Simulation summary

formula & case & theory & effective coordination number of Hf & mean bond length of Hf [Å] & effective coordination number of O & mean bond length of O [Å] & effective coordination number of S & mean bond length of S [Å] \\
\hline
m-HfO$_{2}$ in P21/c with S replacing anions on 1.56% of anion sites & stress-free, Hf32O63S cell & r2SCAN+rVV10 & 6.7 & 2.132 & 3.4 & 2.130 & 3.2 & 2.445 \\